Within r²SCAN on HSE06 geometries, the gold–carbon complex (Au_{Si}–C_{Si}) in elemental silicon (charge -1, spin 1, about C3v symmetry, nucleus: Si with 4 Si at 2.36 to 2.37 Å, 5.97 Å from the atom with the most spin, mean of 6 alike) (remark: the isotropic part lacks core polarization) is found to have an isotropic hyperfine interaction with the ²⁹Si nucleus of -16.6 MHz and a ²⁹Si dipolar hyperfine coupling T (A∥ = a_iso + 2T) of -2.23 MHz.